Calculated properties

* clean Ru(0001), reaction MoCl5 → MoCl5* (between the inhibitors) at a full inhibitor layer of acetylacetone (enol) (bound by Hacac → C5H7O2* + ½ H2; 2.5 per nm²), 1.57 nm² cell: r2SCAN+rVV10 (remark: not checked against measurements; the inhibitors move aside, over an unknown barrier; the top may be a constrained point on the way into the layer) transition-state energy referenced to the reactants at infinite separation -1.48 eV
* clean Mo(110), reaction Ru(tmm)(CO)3 → Ru(tmm)(CO)2* + CO* (Ru(tmm)(CO)3 = tricarbonyl(trimethylenemethane)ruthenium) at a full inhibitor layer of trimethoxy(propyl)silane (bound by Si(nPr)(OMe)3 → SiC5H13O2* + CH2O* + ½ H2; 2.0 per nm²), less one molecule per cell,, 1.54 nm² cell: r2SCAN+rVV10 (remark: not checked against measurements; the inhibitors move aside, over an unknown barrier) transition-state energy referenced to the reactants at infinite separation -4.76 eV, transition-state energy relative to the adsorbed state 0.72 eV, change in transition-state energy on inhibition, inhibited minus uninhibited, most favourable site on each surface 0.59 eV, E(adsorbed products) − E(separated reactants) -4.76 eV
* a-Si$_{3}$N$_{4}$ surface bearing 4.3 NH$_{2}$ groups and 4.3 NH groups per nm², reaction Ru(dmbd)(CO)3 → Ru(dmbd)(CO)2* + CO (Ru(dmbd)(CO)3 = tricarbonyl(2,3-dimethylbutadiene)ruthenium) at a full inhibitor layer of butanal (bound by butanal → C4H8O*; 0.9 per nm²), 1.16 nm² cell: r2SCAN+rVV10 (remark: not checked against measurements; from a constrained structure, not a true saddle; its edge-sharing tetrahedra may be unusually reactive; one patch of a glass that a learned potential made; the constraint may raise the top; the slab has a lower form; the true top may be higher) transition-state energy referenced to the reactants at infinite separation 1.19 eV, transition-state energy relative to the adsorbed state 1.98 eV, change in transition-state energy on inhibition, inhibited minus uninhibited, most favourable site on each surface 0.19 eV
* a-Al$_{2}$O$_{3}$ (7.2 OH/nm²), reaction [C4H10O3Si]H* + MoO2Cl2 → [C4H10O3Si]MoO2Cl* + HCl at a full inhibitor layer of butyltrihydroxysilane (bound by Si(nBu)(OH)3 + OH* → SiC4H11O3* + H2O; 3.6 per nm²), 1.11 nm² cell: ωB97M-V//r2SCAN+rVV10 (remark: not checked against measurements; an unconfirmed saddle; one patch of a glass that a learned potential made; the slab has a lower form) transition-state energy referenced to the reactants at infinite separation -0.01 eV, transition-state energy relative to the adsorbed state 0.93 eV
* amorphous SiO2 with 4.1 OH per nm², reaction O-H* + RuCpEt(CO)2 → O-RuEt(CO)2* + CpH (RuCpEt(CO)2 = dicarbonyl(cyclopentadienyl)(ethyl)ruthenium) at a full inhibitor layer of (dimethylamino)trimethylsilane (bound by SiMe3(NMe2) + H* → SiC3H9* + C2H7N; 2.8 per nm²), 1.45 nm² cell: optB88-vdW//r2SCAN+rVV10 (remark: not checked against measurements; a higher saddle may lie on the way; an unconfirmed saddle; one patch of a glass that a learned potential made; the slab has a lower form) transition-state energy referenced to the reactants at infinite separation 2.43 eV, transition-state energy relative to the adsorbed state 3.26 eV, change in transition-state energy on inhibition, inhibited minus uninhibited, most favourable site on each surface 2.30 eV
* bare W(110), reaction [CHO2]* + HfCp(NMe2)3 → NMe2* + [CHO2]Hf(C5H5)(NMe2)2* (HfCp(NMe2)3 = (cyclopentadienyl)tris(dimethylamido)hafnium) at a full inhibitor layer of HCOOH (bound by HCOOH → CHO2* + ½ H2; 7.4 per nm²), 1.48 nm² cell: rev-vdW-DF2//r2SCAN+rVV10 (remark: not checked against measurements; from a constrained structure, not a true saddle) transition-state energy referenced to the reactants at infinite separation 4.53 eV, transition-state energy relative to the adsorbed state 5.22 eV
* TiN(100) (clean surface), reaction [C2H5O]* + HfCl4 → Cl* + [C2H5O]HfCl3 at a full inhibitor layer of ethanol (bound by EtOH → C2H5O* + ½ H2; 6.7 per nm²), 1.78 nm² cell: rev-vdW-DF2//r2SCAN+rVV10 (remark: not checked against measurements; from a constrained structure, not a true saddle; the constraint may raise the top) transition-state energy referenced to the reactants at infinite separation 1.55 eV, transition-state energy relative to the adsorbed state 1.86 eV
* amorphous organosilicate dielectric (SiCOH) averaging 0.33 methyl groups per silicon atom (simulated as Si$_{30}$C$_{10}$O$_{55}$H$_{30}$), reaction Si-O + HF → Si-F + H-O of one molecule with one Si-O bond, at one 1.63 Å bond picked for a low transition state, with the attacked Si bonded to 4 O, and the leaving O to 2 Si at an angle of 127° to the bond: r2SCAN on r2SCAN+rVV10 geometries (remark: barely checked against measurements; the glass is a bond-switching model; probably about 0.2 eV too low, to judge by coupled cluster on molecules) E$_{TS}$ (vs. free gas + empty glass) 0.71 eV, reaction barrier measured from the molecule's most stable state beside the bond 1.16 eV
* clean Cu(111), reaction Hf(OtBu)4 → Hf(OtBu)3* + OtBu* (Hf(OtBu)4 = tetrakis(tert-butoxo)hafnium) at a full inhibitor layer of butanethiol (bound by BuSH → C4H9S* + ½ H2; 6.1 per nm²), 1.48 nm² cell: r2SCAN+rVV10 (remark: not checked against measurements; a higher saddle may lie on the way; a surface atom is drawn up, over an unknown barrier; an inhibitor lifts off the surface, over an unknown barrier; an unconfirmed saddle; includes a rearrangement of the surface; the inhibitors move aside, over an unknown barrier) transition-state energy referenced to the reactants at infinite separation 2.51 eV, transition-state energy relative to the adsorbed state 3.07 eV, change in transition-state energy on inhibition, inhibited minus uninhibited, most favourable site on each surface 3.54 eV
* amorphous-phase MgSiO$_{3}$, reaction Si-O + HF → Si-F + H-O of one molecule with one Si-O bond, at one 1.62 Å bond picked as typical, with the attacked Si bonded to 4 O, and the leaving O to 1 Si and 2 Mg at angles of 98° and 130° to the bond: rev-vdW-DF2 on r2SCAN+rVV10 geometries (remark: barely checked against measurements; a learned potential made the glass; other bonds change too; probably about 0.2 eV too low, to judge by coupled cluster on molecules; the search is unsure in glasses with a metal; the highest of 2 saddles) E$_{TS}$ (vs. free gas + empty glass) 1.47 eV
* hydroxyl-covered wurtzite ZnO(0001) (bridging OH coverage 5.6 nm⁻²), reaction SiMe3(NMe2) → SiMe3* + NMe2* (SiMe3(NMe2) = (dimethylamino)trimethylsilane), 1.08 nm² cell: rev-vdW-DF2//r2SCAN+rVV10 (remark: r2SCAN+rVV10 missed its lab check on barriers; the polar slab has an unscreened field; the saddle may be that of another motion) transition-state energy referenced to the reactants at infinite separation -0.11 eV
* amorphous-phase TiO$_{2}$, reaction Ti-O + NH3 → Ti-NH2 + H-O of one molecule with one Ti-O bond, at one 2.02 Å bond picked as typical, with the attacked Ti bonded to 6 O, and the leaving O to 3 Ti at angles of 109° and 129° to the bond: r2SCAN on r2SCAN+rVV10 geometries (remark: barely checked against measurements; a learned potential made the glass; other bonds change too; probably about 0.2 eV too low, to judge by coupled cluster on molecules; the search is unsure in glasses with a metal; the attacked bond doesn't fully break) E$_{TS}$ (vs. free gas + empty glass) 2.74 eV, reaction barrier measured from the molecule's most stable state beside the bond 0.93 eV
* a-HfO$_{2}$ (6.7 OH/nm²), reaction O-H* + Ru(tmm)(CO)3 → O-Ru(CO)3(tmm·H)* (Ru(tmm)(CO)3 = tricarbonyl(trimethylenemethane)ruthenium) at a full inhibitor layer of acetylacetone (enol) (bound by Hacac + OH* → C5H7O2* + H2O; 3.3 per nm²), less one molecule per cell,, 1.19 nm² cell: rev-vdW-DF2//r2SCAN+rVV10 (remark: not checked against measurements; a higher saddle may lie on the way; an unconfirmed saddle; one patch of a glass that a learned potential made) transition-state energy referenced to the reactants at infinite separation 1.59 eV, transition-state energy relative to the adsorbed state 2.01 eV, change in transition-state energy on inhibition, inhibited minus uninhibited, most favourable site on each surface 1.06 eV
* bare TiSi$_{2}$(001) in the C54 phase, reaction AcOH → OAc* + H* (by O-H scission, with further changes of bonds; AcOH = acetic acid), 1.57 nm² cell: RPBE//r2SCAN+rVV10 (remark: r2SCAN+rVV10 missed its lab check on barriers; its electronic state is in doubt; other bonds change too; the slab has a lower form) transition-state energy referenced to the reactants at infinite separation -0.05 eV
* Ge(100)-(2×1), with one Cl on each dimer atom, etch step (*Ge)2GeCl2 + Cl(g) → (*Ge)GeCl3 + *Ge• (Cl• breaking the Ge-Ge back bond; once the site has reacted with 1 Cl2), 1.28 nm² cell: RPBE//r2SCAN+rVV10 (remark: r2SCAN+rVV10 missed its lab check on barriers; includes the strain of a crowded layer; semilocal DFT tends to lower or remove radicals' barriers; the path was followed in a higher electronic state; without the halogen atom's spin-orbit coupling) energy of the TS referenced to the separated reactants 0.26 eV
* AlN(0001), with NH2 on three in four of the top Al atoms and NH3 on the rest, reaction Ru(PhEt)(Et-chd) → Ru(PhEt)* + Et-chd (Ru(PhEt)(Et-chd) = (1-ethyl-1,4-cyclohexadiene)(ethylbenzene)ruthenium), 1.00 nm² cell: rev-vdW-DF2//r2SCAN+rVV10 (remark: r2SCAN+rVV10 missed its lab check on barriers; a lower path may exist; from a constrained structure, not a true saddle; the polar slab has an unscreened field) transition-state energy referenced to the reactants at infinite separation 1.36 eV
* a-Ta$_{2}$O$_{5}$ (4.7 OH/nm²), reaction O-H* + HfCl4 → O-HfCl3* + HCl at a full inhibitor layer of acetylacetone (enol) (bound by Hacac + OH* → C5H7O2* + H2O; 3.1 per nm²), less one molecule per cell,, 1.27 nm² cell: rev-vdW-DF2//r2SCAN+rVV10 (remark: not checked against measurements; from a constrained structure, not a true saddle; one patch of a glass that a learned potential made; the slab has a lower form) transition-state energy referenced to the reactants at infinite separation -1.52 eV, transition-state energy relative to the adsorbed state 0.72 eV, change in transition-state energy on inhibition, inhibited minus uninhibited, most favourable site on each surface -0.39 eV
* organosilicate glass (SiCOH) with two methyl groups to three Si (modelled as Si27C18O45H54), reaction Si-CH3 + H2O → Si-OH + CH4 of one molecule with one Si-CH3 bond, mean over 3 typical bonds: rev-vdW-DF2 on r2SCAN+rVV10 geometries (remark: barely checked against measurements; the glass is a bond-switching model; probably about 0.2 eV too low, to judge by coupled cluster on molecules) E$_{TS}$ (vs. free gas + empty glass) 1.75 eV, reaction barrier measured from the molecule's most stable state beside the bond 2.10 eV